Calculated properties

When the reaction [C2H5O]* + Mo(CO)6 → [C2H5O]Mo(CO)5* + CO at a full inhibitor layer of ethanol (bound by EtOH + OH* → C2H5O* + H2O; 5.4 per nm²), less one molecule per cell, on a-Al2O3 with a surface OH coverage of 7.2 per nm² (slab cell with a surface area of 1.11 nm²) is calculated with r²SCAN+rVV10 (remark: one patch of a glass that a learned potential made; the slab has a lower form), the q_B(reacting O, TS) from Bader charge analysis is -1.36 e, the q_B(reacting Mo, TS) from Bader charge analysis is 1.47 e and the q_B(reacting C, TS) from Bader charge analysis is 1.16 e.
When the reaction Ru(EtCp)* + H2 → RuH(EtCp)* + H* (with that H on an atom that held the fragment) on amorphous Ta2O5 with 4.7 OH per nm², carrying the product of O-H* + Ru(EtCp)2 → O-Ru(EtCp)* + EtCpH (1.27 nm² cell) is calculated with r²SCAN+rVV10 (remark: one patch of a glass that a learned potential made; the slab has a lower form), the q_B(reacting O, TS) from Bader charge analysis is -1.22 e and the q_B(reacting Ru, TS) from Bader charge analysis is 0.69 e.
When the reaction O-H* + MoO2Cl2 → O-MoO2Cl* + HCl at a full inhibitor layer of 2,2,6,6-tetramethyl-3,5-heptanedione (enol) (bound by Hthd + OH* → C11H19O2* + H2O; 1.4 per nm²) on amorphous SiO2 with 4.1 OH per nm² (1.45 nm² cell) is calculated with r²SCAN+rVV10 (remark: one patch of a glass that a learned potential made; the reference layer relaxed to a lower form; the slab has a lower form), the q_B(reacting O, TS) from Bader charge analysis is -1.38 e, the q_B(reacting H, TS) from Bader charge analysis is 0.53 e, the q_B(reacting Mo, TS) from Bader charge analysis is 2.56 e and the q_B(reacting Cl, TS) from Bader charge analysis is -0.60 e.
We ran r²SCAN+rVV10 on the reaction O-H* + Hf(NMe2)4 → O-Hf(NMe2)3* + HNMe2 (Hf(NMe2)4 = tetrakis(dimethylamido)hafnium) at a full inhibitor layer of butanethiol (bound by BuSH + OH* → C4H9S* + H2O; 3.3 per nm²), less one molecule per cell, on a-HfO2 with a surface OH coverage of 6.7 per nm² (slab cell with a surface area of 1.19 nm²) (remark: an unconfirmed saddle; one patch of a glass that a learned potential made) and found that its q_B(reacting O, TS) from Bader charge analysis is -1.33 e, its q_B(reacting H, TS) from Bader charge analysis is 0.57 e, its q_B(reacting Hf, TS) from Bader charge analysis is 2.49 e and its q_B(reacting N, TS) from Bader charge analysis is -1.25 e.